Simulation summary

r2SCAN + spin-orbit coupling run on PbBi4Te7 [P-3m1] finished: r2SCAN band gap with spin-orbit coupling = 0.06 eV; vs expt.: band gap 0.2 eV